DFT results

Q: What does PBEsol on HSE06 geometries give for the Ta_Hf–H_i pair in ferroelectric orthorhombic HfO2 (charge -1, spin 1/2, about C1 symmetry, nucleus: O with 3 Hf at 2.05 to 2.14 Å and 1 Ta at 2.73 Å, 2.73 Å from the atom with the most spin) (remark: the electron may be partly the host's own)?
A: The Fermi contact hyperfine coupling a_iso of ¹⁷O is -9.80 MHz, the ¹⁷O anisotropic HFCC A_aniso (A∥ = A_iso + 2A_aniso) is -0.83 MHz, the ¹⁷O C_Q is -1.21 MHz and the ∫(ρ↑ − ρ↓) dV over the atom's Voronoi cell is 0.011 electrons.

Task: estimate the hybrid DFT (HSE06) result for the N_O–Si_Hf pair in zircon-type HfSiO4 (charge -2, spin 1/2, about C1 symmetry, nucleus: O with 1 Si at 1.60 Å and 1 Hf at 2.11 Å, 2.5 Å from the atom with the most spin).
Answer: Fermi contact hyperfine coupling a_iso of ¹⁷O -70.9 MHz, ¹⁷O anisotropic HFCC A_aniso (A∥ = A_iso + 2A_aniso) -5.46 MHz, ¹⁷O C_Q -2.46 MHz, EFG asymmetry (V_xx − V_yy)/V_zz 0.82, ∫(ρ↑ − ρ↓) dV over the atom's Voronoi cell 0.051 electrons and l = 0 projected spin population in the atom's PAW sphere 0.008 electrons

Q: What does PBEsol on HSE06 geometries give for the Al_Ga–Zn_Ga pair in β-Ga2O3 (space group C2/m, no. 12) (charge +1, spin 1, on the Ga site with 4 O at a mean 1.84 Å and the Ga site with 6 O at a mean 2.00 Å, about C1 symmetry, nucleus: O with 3 Ga at 1.86 to 2.01 Å, 2.41 Å from the atom with the most spin)?
A: The Fermi contact hyperfine coupling a_iso of ¹⁷O is -15.8 MHz, the ¹⁷O anisotropic HFCC A_aniso (A∥ = A_iso + 2A_aniso) is -19.0 MHz, the ¹⁷O C_Q is 1.41 MHz and the ∫(ρ↑ − ρ↓) dV over the atom's Voronoi cell is 0.239 electrons.

Task: estimate the DD-PBE0 on HSE06 geometries result for the C_Al–Hf_Al pair in α-Al2O3 (charge +1, spin 1/2, about C3 symmetry, nucleus: O with 4 Al at 1.84 to 2.00 Å, 3.86 Å from the atom with the most spin, mean of 3 alike) (remark: this charge is never the stable one).
Answer: Fermi contact hyperfine coupling a_iso of ¹⁷O -5.99 MHz, ¹⁷O anisotropic HFCC A_aniso (A∥ = A_iso + 2A_aniso) -0.77 MHz, ¹⁷O C_Q 2.64 MHz and ∫(ρ↑ − ρ↓) dV over the atom's Voronoi cell 0.004 electrons

Q: What does DD-PBE0 on HSE06 geometries give for N on O's site next to interstitial H in cubic Y2O3 (space group Ia-3) (charge +1, spin 1/2, about C1 symmetry, nucleus: O with 4 Y at 2.19 to 2.31 Å, 4.55 Å from the atom with the most spin) (remark: this charge is never the stable one)?
A: The Fermi contact hyperfine coupling a_iso of ¹⁷O is -4.30 MHz, the ¹⁷O anisotropic HFCC A_aniso (A∥ = A_iso + 2A_aniso) is -4.02 MHz, the ¹⁷O C_Q is -0.86 MHz and the ∫(ρ↑ − ρ↓) dV over the atom's Voronoi cell is 0.023 electrons.

Q: What does r²SCAN on HSE06 geometries give for Hg_Si in α-quartz SiO2 (charge +1, spin 3/2, about C1 symmetry, nucleus: O with 1 Si at 1.69 Å and 1 Hg at 1.98 Å, 2.99 Å from the atom with the most spin) (remark: a lower, rearranged state exists; the ground state is unsure; in a test radical the isotropic part was over 25% off the all-electron value)?
A: The Fermi contact hyperfine coupling a_iso of ¹⁷O is -21.8 MHz and the ¹⁷O anisotropic HFCC A_aniso (A∥ = A_iso + 2A_aniso) is -28.9 MHz.

Q: What does hybrid DFT (HSE06) give for F on O's site next to La on Zr's site in ZrSiO4 (space group I41/amd) (charge -1, spin 1/2, about Cs symmetry, nucleus: O with 1 Si at 1.60 Å and 2 Zr at 2.14 to 2.21 Å, 2.14 Å from the atom with the most spin) (remark: this charge is never the stable one)?
A: The Fermi contact hyperfine coupling a_iso of ¹⁷O is 6.67 MHz, the ¹⁷O anisotropic HFCC A_aniso (A∥ = A_iso + 2A_aniso) is -2.40 MHz, the ∫(ρ↑ − ρ↓) dV over the atom's Voronoi cell is 0.045 electrons, the l = 0 projected spin population in the atom's PAW sphere is -0.001 electrons and the p-orbital spin population in the atom's PAW sphere is 0.003 electrons.

Task: estimate the DD-PBE0 on HSE06 geometries result for a vanadium-for-zirconium substitution in monoclinic ZrO2 (space group P2_1/c, no. 14) (charge -2, spin 3/2, about C1 symmetry, nucleus: O with 2 Zr at 1.99 to 2.08 Å and 1 V at 2.17 Å, 2.17 Å from the atom with the most spin).
Answer: Fermi contact hyperfine coupling a_iso of ¹⁷O 2.76 MHz, ¹⁷O anisotropic HFCC A_aniso (A∥ = A_iso + 2A_aniso) -0.15 MHz, ¹⁷O C_Q -0.89 MHz and ∫(ρ↑ − ρ↓) dV over the atom's Voronoi cell 0.030 electrons

Q: What does DD-PBE0 on HSE06 geometries give for Si on Ge's site next to a vacancy of Ge in rutile GeO2 (space group P42/mnm) (charge -2, spin 1, about C1 symmetry, nucleus: O with 3 Ge at 1.88 to 1.93 Å, 2.48 Å from the atom with the most spin)?
A: The Fermi contact hyperfine coupling a_iso of ¹⁷O is -7.48 MHz, the ¹⁷O anisotropic HFCC A_aniso (A∥ = A_iso + 2A_aniso) is -6.27 MHz, the ¹⁷O C_Q is 7.15 MHz and the ∫(ρ↑ − ρ↓) dV over the atom's Voronoi cell is 0.066 electrons.

Q: What does PBEsol on HSE06 geometries give for the N_O–N_O pair in Ga1 In1 O4 Zn1 (space group P2/m, no. 10) (Ga and Zn ordered in rows, charge +1, spin 1/2, on the O site with 2 Ga and 2 Zn at a mean 1.99 Å and the O site with 2 Ga and 2 Zn at a mean 1.99 Å, about C2h symmetry, nucleus: O with 2 Ga at 1.87 to 1.93 Å and 2 Zn at 1.98 to 2.25 Å, 2.83 Å from the atom with the most spin, mean of 4 alike)?
A: The Fermi contact hyperfine coupling a_iso of ¹⁷O is 1.63 MHz, the ¹⁷O anisotropic HFCC A_aniso (A∥ = A_iso + 2A_aniso) is -2.06 MHz, the ¹⁷O C_Q is -4.00 MHz and the ∫(ρ↑ − ρ↓) dV over the atom's Voronoi cell is 0.011 electrons.

Q: What does r²SCAN on HSE06 geometries give for a vanadium-for-silicon substitution in sinoite (Si2N2O) (charge -2, spin 3/2, about C1 symmetry, nucleus: O with 1 Si at 1.57 Å and 1 V at 1.92 Å, 1.92 Å from the atom with the most spin) (remark: in a test radical the isotropic part was over 25% off the all-electron value)?
A: The Fermi contact hyperfine coupling a_iso of ¹⁷O is 2.01 MHz and the ¹⁷O anisotropic HFCC A_aniso (A∥ = A_iso + 2A_aniso) is -1.16 MHz.

Q: What does DD-PBE0 on HSE06 geometries give for the Cu_Zn–Ga_Zn pair in wurtzite ZnO (space group P6_3mc, no. 186) (charge +1, spin 1/2, about C1 symmetry, nucleus: O with 1 Cu at 1.91 Å and 3 Zn at 1.98 to 1.99 Å, 1.91 Å from the atom with the most spin)?
A: The Fermi contact hyperfine coupling a_iso of ¹⁷O is -39.5 MHz, the ¹⁷O anisotropic HFCC A_aniso (A∥ = A_iso + 2A_aniso) is -16.9 MHz, the ¹⁷O C_Q is -1.87 MHz and the ∫(ρ↑ − ρ↓) dV over the atom's Voronoi cell is 0.095 electrons.

Q: What does hybrid DFT (HSE06) give for Al on Sn's site next to Ta on Sn's site in rutile SnO2 (space group P42/mnm) (charge +1, spin 1/2, about Cs symmetry, nucleus: O with 1 Al at 2.03 Å and 2 Sn at 2.21 to 2.25 Å, with the most spin)?
A: The Fermi contact hyperfine coupling a_iso of ¹⁷O is -53.6 MHz, the ¹⁷O anisotropic HFCC A_aniso (A∥ = A_iso + 2A_aniso) is -129 MHz, the ¹⁷O C_Q is -13.0 MHz, the EFG asymmetry (V_xx − V_yy)/V_zz is 0.10, the ∫(ρ↑ − ρ↓) dV over the atom's Voronoi cell is 0.874 electrons and the l = 0 projected spin population in the atom's PAW sphere is 0.013 electrons.

Q: What does hybrid DFT (HSE06) give for the B_Mg–N_O pair in Mg1 O1 (space group Fm-3m, no. 225) (charge +1, spin 1/2, about Cs symmetry, nucleus: O with 6 Mg at 2.00 to 2.14 Å, 3.18 Å from the atom with the most spin, mean of 2 alike) (remark: this charge is never the stable one)?
A: The Fermi contact hyperfine coupling a_iso of ¹⁷O is 0.20 MHz, the ¹⁷O anisotropic HFCC A_aniso (A∥ = A_iso + 2A_aniso) is -0.84 MHz, the ¹⁷O C_Q is -0.35 MHz, the EFG asymmetry (V_xx − V_yy)/V_zz is 0.49, the ∫(ρ↑ − ρ↓) dV over the atom's Voronoi cell is 0.003 electrons and the p-orbital spin population in the atom's PAW sphere is 0.003 electrons.

Task: estimate the DD-PBE0 on HSE06 geometries result for the Si_Hf–O_i pair in ordered Hf0.5Zr0.5O2 (space group Pc, no. 7) (polar orthorhombic phase, Hf and Zr in alternate (001) planes, charge +1, spin 1/2, about C1 symmetry, nucleus: O with 1 O at 1.31 Å, 1 Hf at 2.28 Å and 1 Zr at 2.31 Å, 1.31 Å from the atom with the most spin) (remark: this charge is never the stable one).
Answer: Fermi contact hyperfine coupling a_iso of ¹⁷O -23.5 MHz, ¹⁷O anisotropic HFCC A_aniso (A∥ = A_iso + 2A_aniso) -57.1 MHz, ¹⁷O C_Q -15.1 MHz and ∫(ρ↑ − ρ↓) dV over the atom's Voronoi cell 0.314 electrons

Q: What does r²SCAN on HSE06 geometries give for Co_Ti in rutile (TiO2) (charge 0, spin 1/2, about C1 symmetry, nucleus: O with 1 Co at 1.85 Å and 2 Ti at 1.96 to 2.06 Å, 1.85 Å from the atom with the most spin) (remark: a lower, rearranged state exists; in a test radical the isotropic part was over 25% off the all-electron value)?
A: The Fermi contact hyperfine coupling a_iso of ¹⁷O is -7.04 MHz and the ¹⁷O anisotropic HFCC A_aniso (A∥ = A_iso + 2A_aniso) is -16.0 MHz.

Q: What does r²SCAN on HSE06 geometries give for Ag_Ti in tetragonal SrTiO3 (space group I4/mcm, no. 140) (charge -2, spin 1/2, about Ci symmetry, nucleus: O with 1 Ti at 1.76 Å, 1 Ag at 2.24 Å and 3 Sr at 2.50 to 3.01 Å, 2.24 Å from the atom with the most spin, mean of 2 alike) (remark: some of the distortion may be the host's own; in a test radical the isotropic part was over 25% off the all-electron value)?
A: The Fermi contact hyperfine coupling a_iso of ¹⁷O is -4.24 MHz and the ¹⁷O anisotropic HFCC A_aniso (A∥ = A_iso + 2A_aniso) is -2.71 MHz.